Simulation summary

At the r2SCAN level, SrCu(HF₂)F₄ (space group P1̄, no. 2) shows a volume of 12.3 Å3/atom.